Calculated properties

compound; space group; functional; result
orthorhombic AgKCs2O2; #58; r2SCAN+rVV10 shifted to the HSE06 gap; "refractive index n_a at 589 nm 1.99; refractive index for 589 nm light polarised parallel to the b-axis 2.03; RI at 589 nm (along c) 2.00"
Cs2Bi2SnS6; C2/m; r2SCAN shifted to the HSE06 gap + spin-orbit coupling; "index of refraction at 589 nm for light polarized perpendicular to the ab-plane 2.78; refractive index n_a at 589 nm 3.35; refractive index for 589 nm light polarised parallel to the b-axis 3.39"
monoclinic BaGeS2; #14; r2SCAN+rVV10 shifted to the HSE06 gap; "refractive index for 589 nm light polarised parallel to the b-axis 2.65; principal refractive index at 589 nm (31° from a) 2.69; RI at 589 nm (22° from the c axis) 2.76"
PbMg(CO3)2; R-3; r2SCAN shifted to the HSE06 gap; "n_o(589 nm) 1.91; RI at 589 nm (along c) 1.72"
Ba2Ag5BiS6; C2/m; r2SCAN shifted to the HSE06 gap; "principal refractive index at 589 nm (26° from a) 2.89; refractive index for 589 nm light polarised parallel to the b-axis 2.93; RI at 589 nm (31° from the c axis) 3.21"
tetragonal Mg2LaH7; #92; r2SCAN shifted to the HSE06 gap; "n_o(589 nm) 2.36; RI at 589 nm (along c) 2.39"
NaPb2MoF8; P2/m; r2SCAN+U shifted to the HSE06 gap; "principal refractive index at 589 nm (28° from a) 1.74; RI at 589 nm (34° from the c axis) 1.76; refractive index for 589 nm light polarised parallel to the b-axis 1.77"
rhombohedral ThEr3Na3Te8; #166; r2SCAN+rVV10 shifted to the HSE06 gap; "n_o(589 nm) 3.22; RI at 589 nm (along c) 2.80"
SrDyAl3O7; Cmm2; r2SCAN shifted to the HSE06 gap; "refractive index n_a at 589 nm 1.74; refractive index for 589 nm light polarised parallel to the b-axis 1.72; RI at 589 nm (along c) 1.72"
orthorhombic VTl2Br2Cl4; #71; r2SCAN+U+rVV10 shifted to the HSE06 gap; "refractive index n_a at 589 nm 2.75; refractive index for 589 nm light polarised parallel to the b-axis 2.51; RI at 589 nm (along c) 2.66"
triclinic Ag2VO6As; #2; r2SCAN shifted to the HSE06 gap; "index of refraction at 589 nm along a principal axis tilted 30° from b 2.14; principal refractive index at 589 nm (32° from a) 2.22; refractive index n for 589 nm light polarised almost normal to the a–b plane 2.36"
monoclinic rubidium tellurite; #12; r2SCAN shifted to the HSE06 gap; "refractive index n for 589 nm light polarised almost normal to the a–b plane 1.67; refractive index for 589 nm light polarised parallel to the b-axis 1.76; principal refractive index at 589 nm (4° from a) 1.76"
monoclinic MgCu2SiSe2S2; #5; r2SCAN shifted to the HSE06 gap; "RI at 589 nm (17° from the c axis) 2.61; refractive index for 589 nm light polarised parallel to the b-axis 2.61; principal refractive index at 589 nm (44° from a) 2.72"
SrTiN2; P4/nmm; r2SCAN shifted to the HSE06 gap; "n_o(589 nm) 2.95; RI at 589 nm (along c) 2.81"
triclinic C32H26O8; #2; r2SCAN+rVV10 shifted to the HSE06 gap; "RI at 589 nm (18° from the c axis) 1.75; principal refractive index at 589 nm (33° from a) 1.98; index of refraction at 589 nm along a principal axis tilted 51° from b 2.13"
CaZnSnAs2; Cmc21; r2SCAN shifted to the HSE06 gap; "refractive index n_a at 589 nm 4.58; refractive index for 589 nm light polarised parallel to the b-axis 4.30; RI at 589 nm (along c) 5.12"
BaGd2PtO5; P4/mbm; r2SCAN shifted to the HSE06 gap; "n_o(589 nm) 2.28; RI at 589 nm (along c) 2.33"
SrCaRu2O8; P-3m1; r2SCAN shifted to the HSE06 gap; "n_o(589 nm) 2.12; RI at 589 nm (along c) 2.04"
tetragonal MgLiFrPo2; #119; r2SCAN shifted to the HSE06 gap + spin-orbit coupling; "n_o(589 nm) 2.73; RI at 589 nm (along c) 2.67"
rhombohedral IrCu3Cs2F12; #166; r2SCAN shifted to the HSE06 gap; "n_o(589 nm) 1.73; RI at 589 nm (along c) 1.82"
monoclinic TlSbSe2; #11; r2SCAN+rVV10 shifted to the HSE06 gap; "refractive index n for 589 nm light polarised almost normal to the a–b plane 4.19; principal refractive index at 589 nm (6° from a) 5.23; refractive index for 589 nm light polarised parallel to the b-axis 5.62"
trigonal SnLuSbO6; #149; r2SCAN shifted to the HSE06 gap; "n_o(589 nm) 1.94; RI at 589 nm (along c) 1.88"
monoclinic YPrTl2Se4; #10; r2SCAN+rVV10 shifted to the HSE06 gap; "refractive index for 589 nm light polarised parallel to the b-axis 2.95; refractive index n_a at 589 nm 2.96; index of refraction at 589 nm for light polarized perpendicular to the ab-plane 3.04"
C2H2CdClN3; C2/c; r2SCAN+rVV10 shifted to the HSE06 gap; "refractive index for 589 nm light polarised parallel to the b-axis 1.82; refractive index n for 589 nm light polarised almost normal to the a–b plane 1.84; principal refractive index at 589 nm (6° from a) 1.85"
ZrAs2Te; Pm; r2SCAN+rVV10 shifted to the HSE06 gap; "refractive index for 589 nm light polarised parallel to the b-axis 2.49; refractive index at 589 nm for light polarized almost perpendicular to the bc plane 3.98; RI at 589 nm (3° from the c axis) 3.35"
monoclinic Sn3Mn2O8; #12; r2SCAN+U shifted to the HSE06 gap; "refractive index at 589 nm for light polarized almost perpendicular to the bc plane 1.91; RI at 589 nm (9° from the c axis) 1.96; refractive index for 589 nm light polarised parallel to the b-axis 1.97"
tetragonal HfKRb2OF5; #107; r2SCAN shifted to the HSE06 gap; "n_o(589 nm) 1.48; RI at 589 nm (along c) 1.55"
orthorhombic GaInCa2O5; #36; r2SCAN shifted to the HSE06 gap; "refractive index n_a at 589 nm 1.92; refractive index for 589 nm light polarised parallel to the b-axis 1.90; RI at 589 nm (along c) 1.91"
monoclinic UKCl4; #15; r2SCAN+U shifted to the HSE06 gap; "RI at 589 nm (along c) 0.74; refractive index along a* (λ = 589 nm) 1.81; refractive index for 589 nm light polarised parallel to the b-axis 1.83"
K3CdPu2O9; P-3m1; r2SCAN shifted to the HSE06 gap; "n_o(589 nm) 2.37; RI at 589 nm (along c) 2.39"
rhombohedral Co2Fe3NbP6O24; #146; r2SCAN+U shifted to the HSE06 gap; "n_o(589 nm) 1.85; RI at 589 nm (along c) 1.86"
rhombohedral NpLiCl6; #148; r2SCAN+rVV10 shifted to the HSE06 gap; "n_o(589 nm) 2.05; RI at 589 nm (along c) 2.06"